Computed values

CaMnCoP2 (space group I-4m2, tetragonal) | DFT-PBEsol | lattice constant a 3.806 Å | lattice constant c 9.749 Å | density 5.077 g/cm³ | mean distance to the nearest neighbour 2.363 Å
TiAs (space group P63/mmc), started as P63/mmc | DFT-PBE | elastic constant C33 197.5 GPa | elastic constant C44 114.4 GPa | Poisson's ratio (Hill average) 0.248 | longitudinal speed of sound in a polycrystal 6.059 km/s | transverse speed of sound in a polycrystal 3.506 km/s | elastic Debye temperature 446.6 K
Ga4Al4P3As5 (space group Pm, monoclinic), ε = +1.6% along [010], all other strain components zero | DFT-PBEsol | theoretical smallest direct gap 0.898 eV
hexagonal K3Bi (space group P63/mmc) | DFT-PBE (remark: without LO-TO splitting) | highest zone-center phonon 123 cm-1